With rev-vdW-DF2, we obtain for the CHCCHCCH* + O* → CHCCHCC* + OH* step on the (100) surface of Ir (remark: this method missed its lab check) a transition-state energy relative to the separately adsorbed reactants of 0.89 eV. Calculations on the NH2* + O* → NH* + OH* step on the (100) surface of Rh with r²SCAN+rVV10//rev-vdW-DF2 (remark: the same calculation in rev-vdW-DF2 missed its lab check; the barrier may be too low, as DFT didn't follow the whole path) yield a transition-state energy relative to the separately adsorbed reactants of 0.61 eV.